Calculated properties

crystal, symmetry, theory, remark, formation enthalpy [eV per atom]
PdF4, Cmce, rev-vdW-DF2, doubtful: it includes the strain energy of another functional's geometry, -1.15
LaRhSi2 (lanthanum rhodium silicide), "P21/m, No. 11", DFT-r2SCAN, -, -0.98
Y4InGaO (yttrium indium gallium oxide), "Pm, No. 6", DFT-r2SCAN, -, -1.34
SSn4Te3, "Cmc21, No. 36", rev-vdW-DF2, -, -0.34
TeSePtS6, Cm, PET-MAD-S 1.6+D3(BJ) (machine-learned potential), -, -0.10
Ba2GeO2S2, P21/m, r²SCAN+D3(BJ), -, -2.28
Ge2MoSi2V, "Aem2, No. 39", PET-OMat-S (machine-learned potential), -, -0.26
LaTl2BiSe4 (lanthanum thallium bismuth selenide), "P2/m, No. 10", PET-OMat-S (machine-learned potential), -, -0.95
In2Au2Sn, P-3m1, MACE-MPA-0 (machine-learned potential), -, -0.17
C2Cr4LaLu3Si4, "Amm2, No. 38", DFT-PBEsol, -, -0.52
Al10As2GaInN10, "P1, No. 1", DFT-r2SCAN, -, -1.09
HfTe2Se, Pm, r²SCAN+D3(BJ), -, -0.86